Calculated properties

non-crystalline In–Ga–Zn oxide with [In]:[Ga]:[Zn] = 3:2:1, nearest metal to an H on metal at an O vacancy holding one H (charge +1) by HSE06 on r²SCAN geometries (remark: such values missed their lab check, which had only other elements; a learned potential made the glass; some sites include a lasting rearrangement of the glass) => size of the quadrupole coupling C_Q of ¹¹⁵In (mean over 5 sites where that is In) 216 MHz, size of the quadrupole coupling C_Q of ¹¹⁵In (lowest of 5 sites where that is In) 83 MHz, size of the quadrupole coupling C_Q of ¹¹⁵In (highest of 5 sites where that is In) 352 MHz, scatter (1σ) of the size of the quadrupole coupling C_Q of ¹¹⁵In (over 5 sites where that is In) 109 MHz
low-density amorphous InGaZnO4 (5.24 g/cm³), metal atom (of those within 4 Å) whose 1s level changes most at interstitial H (charge +1) by LAK on r²SCAN geometries (remark: such values missed their lab check, which had only other elements; a learned potential made the glass; some sites include a lasting rearrangement of the glass) => size of the quadrupole coupling C_Q of ¹¹⁵In (mean over 6 sites where that is In) 225 MHz, size of the quadrupole coupling C_Q of ¹¹⁵In (lowest of 6 sites where that is In) 146 MHz, size of the quadrupole coupling C_Q of ¹¹⁵In (highest of 6 sites where that is In) 253 MHz, scatter (1σ) of the size of the quadrupole coupling C_Q of ¹¹⁵In (over 6 sites where that is In) 40 MHz
amorphous In-Ga-Zn oxide (In:Ga:Zn = 3:1:2), metal with a share of the trapped electrons at an O vacancy (charge 0) by DFT (r2SCAN) (remark: such values missed their lab check, which had only other elements; a learned potential made the glass; some sites may ionize in a larger cell; some sites include a lasting rearrangement of the glass) => size of the quadrupole coupling C_Q of ¹¹⁵In (mean over the 7 sites where it's bonded to 5 O) 150 MHz
non-crystalline In–Ga–Zn oxide with [In]:[Ga]:[Zn] = 4:2:3, metal atom (of those within 4 Å) whose 1s level changes most at interstitial H (charge +1) by LAK on r²SCAN geometries (remark: such values missed their lab check, which had only other elements; a learned potential made the glass; some sites aren't minima in HSE06; some sites include a lasting rearrangement of the glass) => size of the quadrupole coupling C_Q of ¹¹⁵In (mean over 9 sites where that is In) 198 MHz, size of the quadrupole coupling C_Q of ¹¹⁵In (lowest of 9 sites where that is In) 39 MHz, size of the quadrupole coupling C_Q of ¹¹⁵In (highest of 9 sites where that is In) 345 MHz, scatter (1σ) of the size of the quadrupole coupling C_Q of ¹¹⁵In (over 9 sites where that is In) 88 MHz, size of the quadrupole coupling C_Q of ¹¹⁵In (mean over the 5 sites where it's bonded to 5 O) 205 MHz, size of the quadrupole coupling C_Q of ¹¹⁵In (mean over the 3 sites where it's bonded to 6 O) 192 MHz
non-crystalline In–Ga–Zn oxide with [In]:[Ga]:[Zn] = 5:1:6, metal atom (of those within 4 Å) whose 1s level changes most at interstitial H (charge +1) by HSE06 on r²SCAN geometries (remark: such values missed their lab check, which had only other elements; a learned potential made the glass; some sites include a lasting rearrangement of the glass) => size of the quadrupole coupling C_Q of ¹¹⁵In (mean over 8 sites where that is In) 224 MHz, size of the quadrupole coupling C_Q of ¹¹⁵In (lowest of 8 sites where that is In) 134 MHz, size of the quadrupole coupling C_Q of ¹¹⁵In (highest of 8 sites where that is In) 300 MHz, scatter (1σ) of the size of the quadrupole coupling C_Q of ¹¹⁵In (over 8 sites where that is In) 68 MHz
amorphous In-Ga oxide (In:Ga = 1:1), metal atom (of those within 4 Å) whose 1s level changes most at interstitial H (charge +1) by LAK on r²SCAN geometries (remark: such values missed their lab check, which had only other elements; a learned potential made the glass; some sites include a lasting rearrangement of the glass) => size of the quadrupole coupling C_Q of ¹¹⁵In (mean over 10 sites where that is In) 255 MHz, size of the quadrupole coupling C_Q of ¹¹⁵In (lowest of 10 sites where that is In) 153 MHz, size of the quadrupole coupling C_Q of ¹¹⁵In (highest of 10 sites where that is In) 338 MHz, scatter (1σ) of the size of the quadrupole coupling C_Q of ¹¹⁵In (over 10 sites where that is In) 57 MHz
a-In-Ga-O (cation ratio In:Ga = 2:1), metal with a share of the trapped electrons at an O vacancy holding one H (charge -1; with two electrons trapped on metals) by DFT (r2SCAN) (remark: such values missed their lab check, which had only other elements; a learned potential made the glass; some sites may ionize in a larger cell; most sites are probably less stable than at charge +1) => size of the quadrupole coupling C_Q of ¹¹⁵In (mean over 5 sites where that is In) 304 MHz, size of the quadrupole coupling C_Q of ¹¹⁵In (lowest of 5 sites where that is In) 139 MHz, size of the quadrupole coupling C_Q of ¹¹⁵In (highest of 5 sites where that is In) 435 MHz, scatter (1σ) of the size of the quadrupole coupling C_Q of ¹¹⁵In (over 5 sites where that is In) 109 MHz
non-crystalline In–Ga–Zn oxide with [In]:[Ga]:[Zn] = 4:1:1, nearest metal to an H on metal at an O vacancy holding two H (charge 0) by DFT (r2SCAN) (remark: such values missed their lab check, which had only other elements; a learned potential made the glass; most sites include a lasting rearrangement of the glass) => size of the quadrupole coupling C_Q of ¹¹⁵In (mean over 5 sites where that is In) 195 MHz, size of the quadrupole coupling C_Q of ¹¹⁵In (lowest of 5 sites where that is In) 75 MHz, size of the quadrupole coupling C_Q of ¹¹⁵In (highest of 5 sites where that is In) 259 MHz, scatter (1σ) of the size of the quadrupole coupling C_Q of ¹¹⁵In (over 5 sites where that is In) 71 MHz
non-crystalline In–Ga–Zn oxide with [In]:[Ga]:[Zn] = 1:1:2, metal atom (of those within 4 Å) whose 1s level changes most at interstitial H (charge +1) by DFT (r2SCAN) (remark: such values missed their lab check, which had only other elements; a learned potential made the glass; some sites include a lasting rearrangement of the glass) => size of the quadrupole coupling C_Q of ¹¹⁵In (mean over 4 sites where that is In) 175 MHz, size of the quadrupole coupling C_Q of ¹¹⁵In (lowest of 4 sites where that is In) 112 MHz, size of the quadrupole coupling C_Q of ¹¹⁵In (highest of 4 sites where that is In) 228 MHz, scatter (1σ) of the size of the quadrupole coupling C_Q of ¹¹⁵In (over 4 sites where that is In) 58 MHz
non-crystalline In–Ga–Zn oxide with [In]:[Ga]:[Zn] = 1:3:6, metal with a share of the trapped electrons at interstitial H (charge -1; with two electrons trapped on metals) by DFT (r2SCAN) (remark: such values missed their lab check, which had only other elements; a learned potential made the glass; some sites may ionize in a larger cell; some sites include a lasting rearrangement of the glass; most sites are probably less stable than at charge +1) => size of the quadrupole coupling C_Q of ¹¹⁵In (mean over 11 sites where that is In) 273 MHz, size of the quadrupole coupling C_Q of ¹¹⁵In (lowest of 11 sites where that is In) 82 MHz, size of the quadrupole coupling C_Q of ¹¹⁵In (highest of 11 sites where that is In) 437 MHz, scatter (1σ) of the size of the quadrupole coupling C_Q of ¹¹⁵In (over 11 sites where that is In) 108 MHz
a-In-Zn-O (cation ratio In:Zn = 2:1), metal with a share of the trapped electrons at interstitial H (charge -1; with two electrons trapped on metals) by LAK on r²SCAN geometries (remark: such values missed their lab check, which had only other elements; a learned potential made the glass; most sites may ionize in a larger cell; some sites aren't minima in HSE06; most sites include a lasting rearrangement of the glass; most sites are probably less stable than at charge +1) => size of the quadrupole coupling C_Q of ¹¹⁵In (mean over the 4 sites where it's bonded to 5 O) 137 MHz
non-crystalline In–Ga–Zn oxide with [In]:[Ga]:[Zn] = 10:1:1, metal with a share of the trapped electrons at an O vacancy holding one H (charge -1; with two electrons trapped on metals) by LAK on r²SCAN geometries (remark: such values missed their lab check, which had only other elements; a learned potential made the glass; most sites may ionize in a larger cell; some sites include a lasting rearrangement of the glass; most sites are probably less stable than at charge +1) => size of the quadrupole coupling C_Q of ¹¹⁵In (mean over 11 sites where that is In) 246 MHz, size of the quadrupole coupling C_Q of ¹¹⁵In (lowest of 11 sites where that is In) 95 MHz, size of the quadrupole coupling C_Q of ¹¹⁵In (highest of 11 sites where that is In) 473 MHz, scatter (1σ) of the size of the quadrupole coupling C_Q of ¹¹⁵In (over 11 sites where that is In) 106 MHz, size of the quadrupole coupling C_Q of ¹¹⁵In (mean over the 3 sites where it's bonded to 3 O) 147 MHz, size of the quadrupole coupling C_Q of ¹¹⁵In (mean over the 6 sites where it's bonded to 4 O) 266 MHz
amorphous In-Zn oxide (In:Zn = 5:1), metal with a share of the trapped electrons at interstitial H (charge -1; with two electrons trapped on metals) by DFT (r2SCAN) (remark: such values missed their lab check, which had only other elements; a learned potential made the glass; most sites may ionize in a larger cell; most sites include a lasting rearrangement of the glass; most sites are probably less stable than at charge +1) => size of the quadrupole coupling C_Q of ¹¹⁵In (mean over the 6 sites where it's bonded to 5 O) 231 MHz
non-crystalline In–Ga–Zn oxide with [In]:[Ga]:[Zn] = 2:1:3, metal with a share of the trapped electrons at an O vacancy holding one H (charge -1; with two electrons trapped on metals) by DFT (r2SCAN) (remark: such values missed their lab check, which had only other elements; a learned potential made the glass; some sites may ionize in a larger cell; some sites include a lasting rearrangement of the glass; most sites are probably less stable than at charge +1) => size of the quadrupole coupling C_Q of ¹¹⁵In (mean over 8 sites where that is In) 346 MHz, size of the quadrupole coupling C_Q of ¹¹⁵In (lowest of 8 sites where that is In) 220 MHz, size of the quadrupole coupling C_Q of ¹¹⁵In (highest of 8 sites where that is In) 564 MHz, scatter (1σ) of the size of the quadrupole coupling C_Q of ¹¹⁵In (over 8 sites where that is In) 121 MHz
amorphous In-Ga-Zn oxide (In:Ga:Zn = 5:1:3), nearest metal to an H on metal at interstitial H (charge -1) by LAK on r²SCAN geometries (remark: such values missed their lab check, which had only other elements; a learned potential made the glass; some sites include a lasting rearrangement of the glass; most sites probably have a lower form) => size of the quadrupole coupling C_Q of ¹¹⁵In (mean over 9 sites where that is In) 228 MHz, size of the quadrupole coupling C_Q of ¹¹⁵In (lowest of 9 sites where that is In) 116 MHz, size of the quadrupole coupling C_Q of ¹¹⁵In (highest of 9 sites where that is In) 358 MHz, scatter (1σ) of the size of the quadrupole coupling C_Q of ¹¹⁵In (over 9 sites where that is In) 77 MHz